Zn3Al (Cmmm) was studied in r²SCAN+SOC, where its mean Fermi velocity equals 14.09 10⁵ m/s.
Within PBEsol, Ag2CuSn (Amm2) (remark: doubtful) is found to have a mean Fermi velocity of 10.09 10⁵ m/s.
Within r²SCAN, Ca1 Lu2 Ru1 (P4/mmm, tetragonal) (remark: doubtful) is found to have a mean Fermi velocity of 3.250 10⁵ m/s.
Ag1 Ba1 Sr1 (I4mm, tetragonal) was studied in HISS (remark: doubtful), where its mean Fermi velocity equals 3.972 10⁵ m/s.
In1 Mg1 Pt2 (P4/mmm, tetragonal) was studied in HSE06 (remark: doubtful), where its mean Fermi velocity equals 11.55 10⁵ m/s.
BaPtTe (P-6m2) was studied in LDA (VWN) (remark: doubtful), where its mean Fermi velocity equals 3.059 10⁵ m/s.
L12 VPt3 (+2% uniaxial strain along [111]) was studied in MN15-L (remark: doubtful), where its mean Fermi velocity equals 2.936 10⁵ m/s.
Pd1 Rh1 Zn2 (P4/mmm, tetragonal) was studied in HSE06 (remark: doubtful), where its mean Fermi velocity equals 8.423 10⁵ m/s.
Ag1 Cu1 La1 Y1 (F-43m, cubic) was studied in PBEsol (remark: doubtful), where its mean Fermi velocity equals 3.350 10⁵ m/s.
Within TM, Ag2 Ca1 In1 (Fm-3m, cubic) (on the lattice of YAg2In) (remark: doubtful) is found to have a mean Fermi velocity of 7.762 10⁵ m/s.
Within r²SCAN+rVV10, Ag1 Al1 Sc1 Zn1 (F-43m, cubic) is found to have a mean Fermi velocity of 8.535 10⁵ m/s.
Ca2 Cu1 In1 (P4/mmm, tetragonal) was studied in HSEsol (remark: doubtful), where its mean Fermi velocity equals 4.791 10⁵ m/s.
In1 Zn2 Zr1 (P4/mmm, tetragonal) was studied in r²SCAN (remark: doubtful), where its mean Fermi velocity equals 6.493 10⁵ m/s.
Within r²SCAN, La2 Pt1 Se1 (R-3m, rhombohedral) (remark: doubtful) is found to have a mean Fermi velocity of 2.742 10⁵ m/s.
Si1 Zn1 (R-3m, rhombohedral) (on the lattice of ZnAl) was studied in vdW-DF-cx (remark: doubtful), where its mean Fermi velocity equals 10.94 10⁵ m/s.
iron monosilicide (Pm-3m, cubic) (+3% biaxial strain in the (001) plane) was studied in PBEsol (remark: doubtful), where its mean Fermi velocity equals 1.714 10⁵ m/s.
ordered YIn0.5Al0.5 (Amm2, orthorhombic) was studied in optB88-vdW (remark: doubtful), where its mean Fermi velocity equals 2.621 10⁵ m/s.
Within AM05, hcp elemental tin (remark: doubtful) is found to have a mean Fermi velocity of 13.08 10⁵ m/s.
Ba2 Cu1 Ir1 (R3m, rhombohedral) (+1.5% biaxial strain in the (0001) plane, other dimensions held) was studied in r²SCAN (remark: doubtful), where its mean Fermi velocity equals 2.650 10⁵ m/s.
Within PBEsol, Au2 Cu1 Mo1 (P4/mmm, tetragonal) (remark: doubtful) is found to have a mean Fermi velocity of 4.417 10⁵ m/s.
Nb2 Ni1 Pt1 (P4/mmm, tetragonal) was studied in optB88-vdW (remark: doubtful), where its mean Fermi velocity equals 4.430 10⁵ m/s.
alpha-ditantalum carbide was studied in WC (remark: doubtful), where its mean Fermi velocity equals 4.074 10⁵ m/s.
Ag1 Au1 In2 (Fm-3m, cubic) (on the lattice of Mg2AuAg) was studied in HSEsol (remark: doubtful), where its mean Fermi velocity equals 11.96 10⁵ m/s.
Within HSE06, Ba1 Cu1 (R-3m, rhombohedral) (remark: doubtful) is found to have a mean Fermi velocity of 3.887 10⁵ m/s.